Computed values

r2SCAN+rVV10 run on orthorhombic As3CaRh5 [Cmcm] finished: formation energy from the elements = -0.61 eV/atom
r2SCAN+D4 run on wurtzite-derived CdGeN2 finished: formation energy from the elements = -0.16 eV/atom
r2SCAN meta-GGA run on orthorhombic Ba2Cl4O4 [Pmn21] finished: formation energy from the elements = -1.75 eV/atom
r2SCAN+rVV10 run on Na2CeI6 [R-3] finished: formation energy from the elements = -1.37 eV/atom
HSE06 hybrid DFT run on trigonal F6GeRb2 [P-3m1] finished: formation energy from the elements = -2.87 eV/atom
DFT (PBE) run on Cs3BO3 [C2/m], no spin finished: formation energy from the elements = -1.83 eV/atom
r2SCAN+U+rVV10 run on monoclinic Mn(HCO3)2 [C2/c] finished: formation energy from the elements = -1.49 eV/atom
r2SCAN+rVV10 run on rhombohedral CaF6Pd [R-3m] finished: formation energy from the elements = -2.52 eV/atom
r2SCAN meta-GGA run on tetragonal BaO2Sr [P4/mmm] finished: formation energy from the elements = -2.84 eV/atom
r2SCAN meta-GGA run on orthorhombic Ba8O18 [Fmmm] finished: formation energy from the elements = -1.89 eV/atom
r2SCAN+U run on orthorhombic CsFeO4Ti [Ima2] finished: formation energy from the elements = -2.44 eV/atom
r2SCAN+rVV10 run on monoclinic Cs3FeS3 [C2/m] finished: formation energy from the elements = -1.22 eV/atom
r2SCAN meta-GGA run on trigonal O4SZn [P3121], spin polarization neglected finished: formation energy from the elements = -1.56 eV/atom [experiment: O4SZn (orthorhombic, Pnma): formation enthalpy -982.8 kJ/mol, or -1.698 eV/atom (298 K)]
r2SCAN+rVV10 run on orthorhombic CCl2O3Tl4 [Pmm2] finished: formation energy from the elements = -1.20 eV/atom
r2SCAN meta-GGA run on tetragonal AuLiO2 [I4122] finished: formation energy from the elements = -1.01 eV/atom
r2SCAN meta-GGA run on Sr2HfZrO6 [P21/c] finished: formation energy from the elements = -3.62 eV/atom